{"formula": "ordered MoTe0.25Se0.5S1.25", "case": "2D slab", "xc": "PBEsol", "mixing energy relative to isostructural Mo2SeS3 and Mo2Te3Se sheets [meV/atom]": -1.045}